compound  symmetry  system  functional  result
Hf3CdHg2Ga6  C2/m  at 6 GPa  r²SCAN  longest distance from Hg to its first shell of neighbours 2.967 Å; change in volume -4.791 %
germane (GeH4)  No. 63  -  MVS  density of states within about 0.2 eV of the Fermi level 0.116 states/eV per atom